α-cristobalite SiO2(101) with 4.9 single silanols per nm², band of the O-H stretch of OH bonded to In (2 modes per cell) at the reacting site before the step In-O-H* + HfCl4 → In-O-HfCl3* + HCl (earlier: InMe3 binds at O-H and loses Me as CH4, then H2O replaces the grafted group's Me with OH, releasing CH4 (twice)), 1.6 nm² cell | PBEsol (remark: such values missed their lab check in r2SCAN+rVV10) | intensity-weighted average harmonic wavenumber: 3704 cm^-1